Simulation summary

Within r2SCAN molecular dynamics, the recoil ejection of O from the surface of bare anatase TiO2(101) (kick along the outward normal to the O atom, which has 2 O-Ti bonds to the surface and is outermost, 1.16 nm² cell at 0 K, one trajectory after a recoil of 9.947 eV) is found to have a backward pull on the O atom 5.09 fs into the trajectory of 5.96 eV/Å, a backward pull on the O atom 11.2 fs into the trajectory of 4.97 eV/Å, a backward pull on the O atom 18.98 fs into the trajectory of 2.54 eV/Å, a backward pull on the O atom 26.69 fs into the trajectory of 1.89 eV/Å, a backward pull on the O atom 37.64 fs into the trajectory of 1.26 eV/Å and a backward pull on the O atom 52.86 fs into the trajectory of 0.63 eV/Å.